Calculated properties

WC run on ZnAlInS2Te2 in C2 finished: calculated VBM–CBM gap = 0.87 eV